Hf3N2 (space group No. 164) was studied in DFT (r2SCAN), where its atomic volume equals 14 Å³ per atom. Bi2NiTcO6 (space group No. 14) was studied in r²SCAN+U, where its Ni quadrupolar coupling magnitude equals 4.85 MHz, its position of the highest-frequency peak in the nickel NQR spectrum equals 2.48 MHz, its principal EFG component Vzz at the Tc site equals 1.59 ×10²¹ V/m², its asymmetry parameter of the electric field gradient at Tc equals 0.52, its Tc quadrupolar coupling magnitude equals 4.97 MHz and its position of the highest-frequency peak in the technetium NQR spectrum equals 0.809 MHz. Within DFT (r2SCAN), LaBeThN3 (space group P21/m) is found to have a ΔE(VB1–VB2) of 0.00 eV. Nb2Ni12P7 (space group P-6) was studied in DFT (r2SCAN), where its Ni–P nearest-neighbor distance equals 2.15 Å and its Nb–P nearest-neighbor distance equals 2.66 Å.